neutral Ta atom interacting with a neutral Pb atom in vacuum, lowest electronic state found, spin-unrestricted by scalar-relativistic r2SCAN -> expectation value of S² (1 Å apart) 0.75, expectation value of S² (1.1 Å apart) 0.75, expectation value of S² (1.2 Å apart) 3.76, expectation value of S² (1.3 Å apart) 3.77, expectation value of S² (1.4 Å apart) 3.79, expectation value of S² (1.5 Å apart) 3.80